Simulation summary

Within HSE06, In replacing Tl in CaTl$_{2}$O$_{4}$ (space group Cmcm) (site fraction 1/12) is found to have a calculated widest gap near the Fermi level of 1.205 eV and a calculated gap between filled and empty levels of 1.205 eV. P substituting for N in Ba3ZnN2O (space group P4/mmm) (1 in 8) was studied in HSE06, where its calculated widest gap near the Fermi level equals 1.638 eV and its calculated gap between filled and empty levels equals 1.638 eV. A neutral Nb vacancy in Nb$_{4}$Pd$_{5}$ (space group I4/mmm) (calculated in a cell of 27 atoms) was studied in PBEsol, where its density of states within about 0.4 eV of the Fermi level equals 0.864 states/eV per atom. Ag$_{2}$CuAl (space group C2/m) was studied in r2SCAN, where its density equals 8.387 g/cm³, its mean distance to the nearest neighbour equals 2.769 Å and its mean distance from Al to its 12 nearest neighbours equals 2.778 Å. A (100) film of LaAgAsF (about 8 Å thick (on the ordered crystal's own axes), with Cl for the outermost F) was studied in PBEsol, where its work function equals 4.2 eV. A neutral N vacancy (next to 3 Ta and 3 W) in TaW$_{2}$CN$_{2}$ (space group P3m1) (calculated in a cell of 24 atoms) was studied in r2SCAN, where its mean outward shift of the defect site's first shell of neighbours equals -0.011 Å and its largest shift of a host atom equals 0.053 Å. Within HSE03+SOC, the (001) surface plane of BaCa$_{2}$Sn (space group Cmcm) (t$_{film}$ = 9.0 Å) is found to have a work function of 2.4 eV. Within PBEsol, a neutral Mg vacancy in Mg$_{2}$PdZn$_{5}$ (space group I4/mmm) (calculated in a cell of 32 atoms) is found to have a density of states within about 0.4 eV of the Fermi level of 0.307 states/eV per atom. The (110) surface plane of Mg$_{3}$IrAu$_{2}$ (space group P4/mmm) (t$_{film}$ = 6.6 Å) was studied in r2SCAN, where its mean distance to the nearest neighbour equals 2.712 Å, its distance between the film's outermost nuclei equals 4.660 Å and its shortest distance between two atoms equals 2.568 Å. ordered Rb$_{2}$Al$_{2.5}$In$_{0.5}$ (space group Imm2) was studied in r2SCAN, where its volume equals 33 Å³ per atom. Within PET-OMat-S (machine-learned potential), Ta2VFe (space group P4/mmm) is found to have a bulk modulus of 194 GPa. Li$_{2}$AuSn$_{2}$ (space group Fddd) was studied in PBEsol, where its density of states within about 0.4 eV of the Fermi level equals 0.256 states/eV per atom. Within LDA, a neutral native Ti interstitial in Mg$_{7}$TiH$_{16}$ (space group Fm$\bar{3}$m) (calculated in a cell of 24 atoms) is found to have a density of states within about 0.4 eV of the Fermi level of 0.159 states/eV per atom, a net spin moment of the cell of 0.001 μB and a largest spin moment on one atom of 0.000 μB. The (11$\bar{2}$0) surface plane of SrCoNi$_{2}$ (space group R$\bar{3}$m) (t$_{film}$ = 8.0 Å) was studied in mBEEF, where its density of states within about 0.2 eV of the Fermi level equals 0.623 states/eV per atom, its spin polarisation near the Fermi level equals -43.15 % and its largest spin moment on one atom equals 1.971 μB. In$_{3}$Se$_{4}$ (space group C2/m) was studied in PBEsol, where its elastic Debye temperature equals 195.6 K. Ra$_{2}$ZrO$_{4}$ (space group I4/mmm) was studied in r2SCAN+rVV10, where its formation energy equals -3.3 eV per atom.